First-principles data

With r²SCAN on HSE06 geometries, we obtain for F on O's site next to Mg on Hf's site in HfZrO4 (Pc) (polar orthorhombic phase, Hf and Zr in alternate (001) planes, charge 0, spin 1/2, on the O site with 1 Hf and 2 Zr at a mean 2.11 Å, about C1 symmetry, nucleus: Zr with 7 O at 2.01 to 2.27 Å, 2.27 Å from the atom with the most spin) (remark: this charge is never the stable one; the isotropic part lacks core polarization; in a test radical the isotropic part was over 25% off the all-electron value) a b(⁹¹Zr) (axial hf coupling, A∥ = a + 2b) of 0.30 MHz.

Calculations on Os on C's site in C (Fd-3m) (charge +1, spin 1/2, about D2d symmetry, nucleus: C with 4 C at 1.53 to 1.54 Å, 5.05 Å from the atom with the most spin, mean of 4 alike) with PBEsol on HSE06 geometries (remark: not a gapped ground state in this method) yield an A<sub>iso</sub>(¹³C) of 1.84 MHz, a b(¹³C) (where A∥ = a + 2b) of 0.30 MHz and a local spin population from Voronoi analysis of 0.004 electrons.

Calculations on 2H-MoS2 (P63/mmc) with Sb on 1% of the S sites (3.7×10²⁰ cm⁻³) (bulk layered crystal, periodic array of neutral dopants, at the undoped r2SCAN+rVV10 lattice, no spin-orbit coupling) with LAK on r²SCAN+rVV10 geometries (remark: the same calculation in HSE06 missed its lab check) yield an optical effective mass of holes m*<sub>opt</sub> of 0.843 m₀ and an unscreened plasma frequency of 0.777 eV.

With rev-vdW-DF2, we obtain for adsorbed Al(CH<sub>3</sub>CH(CH<sub>2</sub>)CH<sub>3</sub>)3 on the aluminum-terminated (100) surface of NiAl (remark: some starts fell apart, so it may be short-lived) a ΔZPVE on adsorption of -0.07 eV, a Bader charge on the adsorbate (net) of -0.56 e, a work function change upon adsorption at one adsorbate per 1.49 nm² of -0.43 eV and a highest harmonic wavenumber of the adsorbate of 3000 cm^-1.

With harmonic transition-state theory on optB88-vdW//rev-vdW-DF2, we obtain for the reaction HCOOH* → HCOO* + H* on Mo(110) precovered with 2.7 CH2CHCH2 per nm² (1.12 nm² cell) (remark: the same calculation in rev-vdW-DF2 missed its lab check on clean surfaces' barriers; further bonds break past the saddle) a log10 k<sub>fwd</sub> (s⁻¹) at 200 °C of 9.9, a log10 k<sub>fwd</sub> (s⁻¹) at 300 °C of 10.5 and a log10 of the backward rate constant in site⁻¹ s⁻¹ at 300 °C and unit coverages of -1.2.

Calculations on the band of the Hf-O stretch of OH bonded to Ga and Hf (mixed with the Ga-O stretch of OH bonded to Ga and Hf; one mode per cell) at the reacting site after the step O-H* + GaEt3 → O-GaEt2* + C2H6 on hydroxylated m-HfO<sub>2</sub>(-111) (2.3 terminal OH and 2.3 μ-OH per nm²) (cell area 1.3 nm²) with rev-vdW-DF2 (remark: the product may have lower forms) yield an average length of the bonds undergoing the stretching vibration of 2.139 angstrom.

Calculations on the reaction SiHN(CH3)2* → N(CH3)2* + SiH* on Ni/Si-terminated NiSi(010) (axes b < a < c) with optB88-vdW//rev-vdW-DF2 (remark: the same calculation in rev-vdW-DF2 missed its lab check) yield an activation energy from the adsorbed reactant of 0.31 eV.

With LC-ωPBE-D3(BJ)/SMD//B3LYP-D4, we obtain for the wet-chemical oxidation of the germanium–tin bond in GeH<sub>2</sub>(OH)–SnH<sub>3</sub> (GeSn cluster model) by aqueous peracetic acid (one-step oxidation pathway at c<sub>etchant</sub> = 1 M, model with 3 additional explicit H₂O) (remark: this method missed its lab check) a TS free energy vs. isolated reactants (Ge-O and Sn-O made, Ge-Sn and O-O broken, with H transfer) at 25 °C of 132.5 kJ mol⁻¹.

With PBE0-D3(BJ)/SMD//B3LYP-D4 with no outer waters, we obtain for the aqueous conversion of [Mn(C2H4NO2)2(H2O)2] (distorted octahedral, sextet, ligand bound by 2 amine N and 2 carboxyl O) to [Mn(C2H4NO2)2(H2O)] (trigonal bipyramidal, sextet, ligand bound by 2 amine N and 2 carboxyl O) (balanced by liquid water; ligand, in any protonation state: glycinate) (remark: not checked against measurements) a standard-state Gibbs free energy change (25 °C) of 1.3 kJ mol⁻¹.

With PBE0-D3(BJ) on r²SCAN+rVV10 geometries, we obtain for the reaction Si-Si + NH3 → Si-NH2 + H-Si of one molecule with one Si-Si bond in amorphous Si<sub>40</sub>O<sub>70</sub> (SiOₓ, x = 1.75) (Si–Si bond of 2.3 Å selected to give a low product energy, with 3 O and 1 Si around the attacked Si and 3 O plus 1 Si on the leaving Si, at angles of 110°, 110° and 111° to the bond) (remark: the same calculation in r2SCAN+rVV10 missed its lab check on reaction energies; the glass is a bond-switching model) a reaction energy ΔE referenced to the isolated molecule and the bare glass, negative if favorable of -0.83 eV.

Calculations on P on Si's site next to Ti on Hf's site in HfSiO4 (I41/amd) (charge -3, spin 1, about C1 symmetry, nucleus: Si with 4 O at 1.65 to 1.74 Å and 1 P at 2.33 Å, 3.53 Å from the atom with the most spin) with HSE (remark: the isotropic part lacks core polarization) yield a Si-29 contact hyperfine constant of -5.53 MHz and an anisotropic part b of the silicon-29 hyperfine interaction (where A∥ = a + 2b) of -0.36 MHz.

With RPBE on r²SCAN geometries, we obtain for ruthenium diffusing by the vacancy mechanism in trimolybdenum silicide (Mo<sub>3</sub>Si) (Pm-3n) (on the Mo sublattice, in a pair with one Mo vacancy) (remark: not checked against measurements) a solute–vacancy binding energy (positive = attractive) of 0.42 eV.

With B3LYP-D4/C-PCM, we obtain for the second intermediate in the aqueous cleavage of the Si-N bond of SiF2-NH in the ring SiF2NH(SiH2NH)3 (a cluster model of silicon nitride) by HF (3 further explicit waters, etchant at 1 mol/L, associative path; at this point: adduct) an interatomic distance r(Si-N) for the bond to the departing group of 1.850 angstrom.

With r²SCAN+rVV10, we obtain for the etch step (*Ge)GeCl3 + H2O(g) → *GeH + GeCl3(OH)(g) (H2O breaking the last Ge-Ge back bond) on H-terminated Ge(111) (one H per surface Ge atom) (1.25 nm² surface cell) (remark: not checked against measurements) a pre-reaction adsorption energy (negative = favorable) of -0.28 eV, an E(separated products) − E(separated reactants) of 0.71 eV, a ΔE (separated reactants → adsorbed products) of 0.39 eV and a desorption energy E<sub>des</sub> of the volatile product of 0.33 eV.

Calculations on an ordered monolayer of the thiol C4H10S (R-SH → RS* + ½ H2, R = butyl) on pristine (111) facet of Al (areal density 3.63 nm⁻², 1-molecule supercell) with rev-vdW-DF2 (remark: not checked against measurements) yield a work function Φ of the uncoated substrate of 4.25 eV.

With r²SCAN+rVV10, we obtain for one Kr atom on free-standing monolayer h-BN with a 13-atom hole (the three rings about one B) whose 9 rim atoms each carry one H (remark: r2SCAN+rVV10 missed its lab check on the few such cases measured) an adsorption energy at the physisorption minimum (negative for binding) of -0.176 eV.

With r²SCAN, we obtain for the Σ = 5 (310) symmetric tilt boundary about [001] in fcc copper decorated with substitutional aluminum (40-site bicrystal (narrowest width 3.6 Å, GBs 12 Å apart) with one Al per 0.20 nm² of GB, stretched normal to the GB plane at 0 K with the lateral cell vectors frozen) a mean lateral stress at the peak normal stress (tension positive) of 13.0 GPa and a shear stress acting on the interface plane at the normal-stress maximum of 0.0 GPa.

Calculations on ZB Zn<sub>0.67</sub>Mg<sub>0.33</sub>O containing aluminum dopants on 12.5% of cation sites and compensating cation vacancies at a site fraction of 6.25% (zero pressure, one Zn<sub>23</sub>Mg<sub>16</sub>Al<sub>6</sub>O<sub>48</sub> SQS) with HSE06 on r²SCAN+rVV10 geometries (remark: not checked against measurements) yield an E<sub>VBM</sub> − E<sub>VBM</sub>(wurtzite), aligned at the anions of 0.00 eV and a lowest unoccupied level relative to that of the wurtzite phase, aligned at the anions of -0.11 eV.

With r²SCAN, we obtain for an O atom (bonded to 3 In; 2.47 Å from the defect) at an O vacancy holding one H (charge -1; as H on metal; the missing O was bonded to 4 In; nearest metals In at 1.7 Å, In at 2.4 Å, In at 2.5 Å, In at 2.5 Å and Zn at 2.8 Å) in amorphous In-Zn oxide (In:Zn = 2:1) (remark: not checked against measurements; a learned potential made the glass; it may ionize in a larger cell; metals trap two of the electrons, and in HSE06 such forms are almost never as stable as charge +1; includes a lasting rearrangement of the glass; without the cell's charged background, about 0.2 eV higher per unit of positive charge; with the core hole its sign may differ) an O 1s binding energy shift without final-state effects, relative to the O average in the defect-free film of -0.63 eV and an O 1s binding energy shift in the initial-state approximation, relative to the same atom without the defect of 0.20 eV.

With HSE06 on r²SCAN geometries, we obtain for a Ga atom (bonded to 4 O; 3.29 Å from the defect) at interstitial H (charge +1; as a hydroxyl; nearest metals Ga at 2.4 Å, Ga at 2.4 Å, Zn at 2.6 Å, Zn at 2.7 Å and In at 2.8 Å) in non-crystalline In–Ga–Zn oxide with [In]:[Ga]:[Zn] = 1:2:1 (remark: such values missed their lab check; a learned potential made the glass) a ⁷¹Ga NMR quadrupolar coupling parameter C_Q of -20.6 MHz.

Calculations on a surface Ti atom (bonded to 8 Si, and to I of the adsorbate; level with the adsorbate-free surface's top heavy atom; one of 4 alike) beside reacted SiI4 (split into Si (on Si and Ti) and 4 × I (on Ti)) on clean (001) face of TiSi<sub>2</sub> in the C54 structure (at a coverage of 0.64/nm²) with r²SCAN+rVV10 (remark: the thin slab distorts; the surface is metastable, as it has a lower form; other products may be lower) yield a shortest Ti-Si bond distance of 2.62 angstrom, a distance from Ti to its farthest bonded Si neighbor of 2.85 angstrom and a Ti–I(ads) bond length of 2.63 angstrom.

With LAK on r²SCAN geometries, we obtain for an O atom (bonded to 3 In and 1 Ga at 1.89 to 2.33 Å) in amorphous In-Ga oxide (In:Ga = 2:1) (defect-free, quenched sample 4) (remark: such values missed their lab check; a learned potential made the glass) a nuclear quadrupole coupling constant C_Q of ¹⁷O of 2.99 MHz.

Calculations on a nitrogen-on-boron antisite adjacent to an oxygen-for-nitrogen substitution in h-boron nitride (P6<sub>3</sub>/mmc) (at the measured lattice, charge -1, atom: N with 2 N at 1.46 to 1.47 Å, part of the defect) with HSE06 ΔSCF on r²SCAN geometries (remark: such values missed their lab check) yield a ΔBE(N 1s) vs. defect-free bulk of -2.09 eV.

Calculations on the reaction Zn-O + H2O → Zn-OH + H-O of one molecule with one Zn-O bond in amorphous-phase ZnSnO<sub>3</sub> (attack at Zn in 5-fold O coordination, breaking a typical 2.06 Å bond to O, which has 2 Sn and 2 Zn nearest neighbors and bond angles of 104°, 109° and 110° with that bond) with PBE0-D3(BJ) on r²SCAN+rVV10 geometries (remark: a learned potential made the glass; the highest of 2 saddles; the H passes by way of another atom; a higher saddle may lie on the way) yield a computed gamma-point energy gap of the simulation cell at the TS geometry of 2.97 eV.